DFT results

Q: What does MACE-MPA-0 (machine-learned potential) give for Cs₂SnBr₄Cl₂ in I4/mmm, #139?
A: The polycrystalline shear modulus in the Voigt-Reuss-Hill approximation is 5.94 GPa, the Young's modulus (Voigt–Reuss–Hill average) is 14.59 GPa, the single-crystal elastic constant C11 is 16.71 GPa, the single-crystal elastic constant C12 is 6.28 GPa, the single-crystal elastic constant C13 is 4.98 GPa and the single-crystal elastic constant C33 is 14.85 GPa.

Task: estimate the MACE-MPA-0 (machine-learned potential) result for PtCo₃SiGe₃ in Pm, #6.
Answer: polycrystalline shear modulus in the Voigt-Reuss-Hill approximation 72.29 GPa and Young's modulus (Voigt–Reuss–Hill average) 188.4 GPa